[DFT-HSE06] O4 Pb1 Zr1 [I4_1/a, tetragonal]: theoretical VBM–CBM gap = 3.03 eV
[DD-r²SCANH with spin-orbit coupling] Al2 C1 Te1 [I-42d, tetragonal]: theoretical VBM–CBM gap = 1.52 eV
[DFT-HSE06] Ba2 O3 Zn1 [C2/c, monoclinic]: theoretical VBM–CBM gap = 4.41 eV
[G0W0 with spin-orbit coupling] Cd1 Mg2 Te3 [Cc, monoclinic]: theoretical VBM–CBM gap = 3.02 eV
[r²SCANh] chalcopyrite CuBSe2: theoretical VBM–CBM gap = 2.30 eV
[HSE06+D3] As2 Se3 [Pnma, orthorhombic]: theoretical VBM–CBM gap = 1.18 eV [experiment: As2 Se3 (phase not stated): optical gap = 1.78 eV (single crystal, 298 K, photon energy where absorption coefficient is 100 cm-1)]
[DFT-HSE06] AlTa2O6 [P42/mnm]: theoretical VBM–CBM gap = 1.47 eV
[DFT-PBEsol] In1 Nb3 O9 [P2_1, monoclinic]: theoretical VBM–CBM gap = 2.75 eV
[HSEsol] Hg5Te4S [R3m]: theoretical VBM–CBM gap = 0.00 eV
[DFT-HSE06] La11V4O26 [P-1]: theoretical VBM–CBM gap = 0.11 eV
[DFT-HSE06] As2 Ge3 P1 [C2/m, monoclinic]: theoretical VBM–CBM gap = 0.98 eV
[DFT-HSE06] Mg1 S1 [F-43m, cubic]: theoretical VBM–CBM gap = 4.53 eV
[DFT-HSE06] Nd1 Te3 Tm1 [Pnma, orthorhombic] (remark: 4f levels left out): theoretical VBM–CBM gap = 0.36 eV
[r²SCAN+U] 1T-Li2NiO2: theoretical VBM–CBM gap = 3.91 eV
[DFT-HSE06] Hg2ZnS3 [Imm2]: theoretical VBM–CBM gap = 1.14 eV
[DFT-HSE06] Ag2 Ge1 Te4 Tl2 [P2/c, monoclinic]: theoretical VBM–CBM gap = 0.00 eV
[DFT-r2SCAN] Ag2 Pt1 Y3 [P-3m1, trigonal]: theoretical VBM–CBM gap = 0.00 eV
[DFT-HSE06] As4 Fe1 [P2_1/c, monoclinic]: theoretical VBM–CBM gap = 1.51 eV
[DFT-HSE06] Ge1 O8 P2 Zn1 [C2/m, monoclinic]: theoretical VBM–CBM gap = 5.12 eV
[vdW-DF-cx] TaTe5 [Cmcm]: theoretical VBM–CBM gap = 0.00 eV
[DFT-HSE06] Ba2 C1 F2 N2 [Cmce, orthorhombic]: theoretical VBM–CBM gap = 4.70 eV
[r²SCANh] CuHg2BS4 [I-4]: theoretical VBM–CBM gap = 1.11 eV
[DFT-HSE06] Y3ScO6 [R-3]: theoretical VBM–CBM gap = 6.23 eV
[DFT-HSE06] MnCr2S4 [C2/m]: theoretical VBM–CBM gap = 1.87 eV